Calculated properties

r2SCAN+rVV10 predicts that a free-standing (011) film of 8 cation layers cut from polar orthorhombic (Pca21) Hf0.5Zr0.5O2 (polar axis c, Hf and Zr in alternate planes, with 3 H2O taken up on each face and 1 × (H⁺ taken off on the positive face and H⁺ added on the negative face) per 37 Å² cell) (remark: not checked against measurements) has a ⟨M–O⟩ bond length of 3-coordinated O at the positive polar (P⁺) termination of 2.10 Å, an average Bader charge on O atoms bonded to 3 cations at the positively polarized surface of -1.31 e, a mean bond distance of OH with 1 neighboring cation at the surface with positive polarization charge of 2.07 Å, an avg. Bader partial charge of OH (bound to 1 cation, positive polar surface) of -0.69 e, a d_avg(OH–cation) for 2-fold coordination at the positive polar surface of 2.18 Å and an average Bader charge qB of OH bridging 2 cations on the positively polarised face of -0.70 e.

r2SCAN+rVV10 predicts that an isolated slab with 5 metal-atom layers built from bulk Fm-3m HfO2 in the (111) orientation (H2O uptake: 2 per 44 Å² per face) (remark: not checked against measurements; the film left that phase as it relaxed, and what it became depends on the search) has an avg. bond length of surface O (CN = 3) of 2.12 Å, an average Bader charge of 3-fold coordinated surface O of -1.32 e, an avg. bond length of surface O (CN = 4) of 2.25 Å, an average Bader charge of 4-fold coordinated surface O of -1.35 e, an average bond length d_avg between surface OH and its 1 coordinating cation of 1.99 Å and an average Bader charge on surface OH species coordinated to 1 metal atom of -0.65 e.